Calculations on SrCaRh2N2 in P-4m2, no. 115 with r²SCAN yield an electrons per atom (filled shells, Rh 4d) of 8.0, a band centre from the Fermi level (filled shells, Rh 4d) of -2.42 eV, an electrons per atom (filled shells, N 2p) of 4.2 and a band centre from the Fermi level (filled shells, N 2p) of -4.27 eV.
Calculations on Ba2GaGeTe5 in Cmc2_1, no. 36 with r2SCAN+rVV10 yield an electrons per atom (filled shells, Ba 5p) of 6.0, a band centre from the Fermi level (filled shells, Ba 5p) of -12.96 eV, an electrons per atom (filled shells, Ga 4s) of 1.2, a band centre from the Fermi level (filled shells, Ga 4s) of -6.66 eV, an electrons per atom (filled shells, Ga 4p) of 1.9 and an electrons per atom (filled shells, Ge 4s) of 1.8.
Calculations on HgMnTeO6 in P312 with r2SCAN+U yield an electrons per atom (filled shells, Te 5p) of 1.2, a band centre from the valence band top (filled shells, Te 5p) of -5.53 eV, an electrons per atom (filled shells, O 2p) of 5.0 and a band centre from the valence band top (filled shells, O 2p) of -2.86 eV.
Calculations on Ta3W2Cr in Cmmm, no. 65 with r²SCAN yield an electrons per atom (filled shells, Ta 5d) of 4.0, a band centre from the Fermi level (filled shells, Ta 5d) of -2.20 eV, an electrons per atom (filled shells, W 5d) of 5.0, a band centre from the Fermi level (filled shells, W 5d) of -2.12 eV, an electrons per atom (filled shells, Cr 3d) of 5.1 and a band centre from the Fermi level (filled shells, Cr 3d) of -1.62 eV.
Calculations on BaDy2NiO5 in Immm, no. 71 with r2SCAN+U yield an electrons per atom (filled shells, O 2p) of 5.1 and a band centre from the valence band top (filled shells, O 2p) of -2.49 eV.
Calculations on Li3ReH6 in Cmc2_1, no. 36 with r²SCAN yield an electrons per atom (filled shells, Re 5d) of 6.5, a band centre from the valence band top (filled shells, Re 5d) of -2.28 eV, an electrons per atom (filled shells, H 1s) of 1.3 and a band centre from the valence band top (filled shells, H 1s) of -4.79 eV.
Calculations on GaSeS in P1, no. 1 with r2SCAN+rVV10 yield an electrons per atom (filled shells, Ga 4s) of 1.0, a band centre from the valence band top (filled shells, Ga 4s) of -7.86 eV, an electrons per atom (filled shells, Ga 4p) of 1.7, an electrons per atom (filled shells, Se 4p) of 4.2, a band centre from the valence band top (filled shells, Se 4p) of -3.19 eV and an electrons per atom (filled shells, S 3p) of 4.6.
Calculations on ZrCu2P2 in P-3m1 with r²SCAN yield an electrons per atom (filled shells, Zr 4d) of 3.1, a band centre from the Fermi level (filled shells, Zr 4d) of -3.64 eV, an electrons per atom (filled shells, Cu 3d) of 9.7, a band centre from the Fermi level (filled shells, Cu 3d) of -3.88 eV, an electrons per atom (filled shells, P 3p) of 4.1 and a band centre from the Fermi level (filled shells, P 3p) of -4.45 eV.
With r2SCAN+rVV10, we obtain for C12H14N8S2 in C2/c, no. 15 an electrons per atom (filled shells, C 2p) of 2.8, a band centre from the valence band top (filled shells, C 2p) of -5.00 eV, an electrons per atom (filled shells, H 1s) of 0.7, a band centre from the valence band top (filled shells, H 1s) of -5.55 eV, an electrons per atom (filled shells, N 2p) of 3.1 and a band centre from the valence band top (filled shells, N 2p) of -4.53 eV.
Calculations on AlNb(PO4)2(SO4) in Cc, no. 9 with r²SCAN yield an electrons per atom (filled shells, Al 3p) of 0.8, a band centre from the valence band top (filled shells, Al 3p) of -6.15 eV, an electrons per atom (filled shells, Nb 4d) of 2.6, a band centre from the valence band top (filled shells, Nb 4d) of -4.98 eV, an electrons per atom (filled shells, P 3p) of 1.0 and a band centre from the valence band top (filled shells, P 3p) of -5.27 eV.
With r²SCAN, we obtain for Zr4Fe in I4/m, no. 87 an electrons per atom (filled shells, Zr 4d) of 3.1, a band centre from the Fermi level (filled shells, Zr 4d) of -1.58 eV, an electrons per atom (filled shells, Fe 3d) of 6.9 and a band centre from the Fermi level (filled shells, Fe 3d) of -1.78 eV.
Calculations on Ti2Pd8As in Immm, no. 71 with r²SCAN yield an electrons per atom (filled shells, Ti 3d) of 2.6, a band centre from the Fermi level (filled shells, Ti 3d) of -2.60 eV, an electrons per atom (filled shells, Pd 4d) of 9.2, a band centre from the Fermi level (filled shells, Pd 4d) of -3.45 eV, an electrons per atom (filled shells, As 4s) of 1.5 and a band centre from the Fermi level (filled shells, As 4s) of -12.62 eV.
With r2SCAN+rVV10, we obtain for CaLa2SnO in P4/mmm, no. 123 an electrons per atom (filled shells, Sn 5p) of 3.2, a band centre from the Fermi level (filled shells, Sn 5p) of -2.19 eV, an electrons per atom (filled shells, O 2p) of 4.9 and a band centre from the Fermi level (filled shells, O 2p) of -5.56 eV.
Calculations on Li2CuBr4 in C2/m, no. 12 with r2SCAN+U yield an electrons per atom (filled shells, Cu 3d) of 9.5, a band centre from the valence band top (filled shells, Cu 3d) of -3.27 eV, an electrons per atom (filled shells, Br 4p) of 5.6 and a band centre from the valence band top (filled shells, Br 4p) of -1.85 eV.
Calculations on Bi2ZnTiO6 in Cm, no. 8 with r2SCAN+rVV10 yield an electrons per atom (filled shells, Ti 3d) of 2.0, a band centre from the valence band top (filled shells, Ti 3d) of -4.35 eV, an electrons per atom (filled shells, O 2p) of 5.0 and a band centre from the valence band top (filled shells, O 2p) of -3.59 eV.
Calculations on Nb3VB7 in Cmcm, no. 63 with r²SCAN yield an electrons per atom (filled shells, Nb 4d) of 4.1, a band centre from the Fermi level (filled shells, Nb 4d) of -4.01 eV, an electrons per atom (filled shells, V 3d) of 4.0, a band centre from the Fermi level (filled shells, V 3d) of -3.30 eV, an electrons per atom (filled shells, B 2p) of 2.5 and a band centre from the Fermi level (filled shells, B 2p) of -5.77 eV.